Computed values

| compound | system | theory | remark | isotropic hyperfine constant a(²⁹Si) [MHz] | anisotropic HF interaction constant b for ²⁹Si (defined by A∥ = a + 2b) [MHz] |
|---|---|---|---|---|---|
| silicon (Si) | B–Al complex (BSi–AlSi), charge -1, spin 1/2, about C3v symmetry, nucleus: Si with 1 B at 2.04 Å and 3 Si at 2.39 to 2.40 Å, 2.04 Å from the atom with the most spin, mean of 3 alike | HSE06 | probably depends on the cell's size; rough, as it's sensitive to the k-mesh; the isotropic part lacks core polarization | 12.1 | -1.69 |